With PBE+U, we obtain for Cr6 Na6 Ni1 O14 [No. 148] an enthalpy of formation of -2.10 eV atom⁻¹.
Calculations on orthorhombic cesium lead bromide with MACE-MPA-0 (machine-learned potential) yield an enthalpy of formation of -1.48 eV atom⁻¹.
Calculations on Au5 Cu3 Sn8 [No. 164] with DFT-PBEsol yield an enthalpy of formation of -0.17 eV atom⁻¹.
With TPSS, we obtain for Al1 Co1 Ga1 Ru1 [No. 99] (remark: doubtful: it includes the strain energy of another functional's geometry) an enthalpy of formation of -0.49 eV atom⁻¹.
Calculations on Au2 Cu1 Sn3 [No. 193] with DFT-r2SCAN (remark: doubtful: it includes the strain energy of another functional's geometry) yield an enthalpy of formation of -0.07 eV atom⁻¹.
Calculations on Ba2 Hf1 Se6 Zr1 [No. 164] with RPBE (remark: doubtful: it includes the strain energy of another functional's geometry) yield an enthalpy of formation of -1.54 eV atom⁻¹.
Calculations on Co6 Ta1 W1 [No. 187] with DFT-PBE yield an enthalpy of formation of -0.16 eV atom⁻¹.
With PBE+U, we obtain for Cd1 F6 Rb1 V1 [No. 74] an enthalpy of formation of -2.98 eV atom⁻¹.
With DFT-PBEsol, we obtain for C1 Na2 Ni2 S1 [No. 99] an enthalpy of formation of -0.06 eV atom⁻¹.
With DFT-PBE, we obtain for platinum diphosphide (PtP2) [No. 15] (remark: doubtful: it includes the strain energy of another functional's geometry) an enthalpy of formation of -0.61 eV atom⁻¹.
With SCAN, we obtain for tantalum disilicide (TaSi2) [No. 70] (remark: doubtful: it includes the strain energy of another functional's geometry) an enthalpy of formation of -0.38 eV atom⁻¹. In the lab, TaSi2 (hexagonal, P6222) shows a formation enthalpy of -28.5 kcal/mol (298 K).
Calculations on Nb1 S4 V1 [No. 187] with SevenNet-0 (machine-learned potential) (remark: doubtful: it includes the strain energy of another functional's geometry) yield an enthalpy of formation of -0.89 eV atom⁻¹.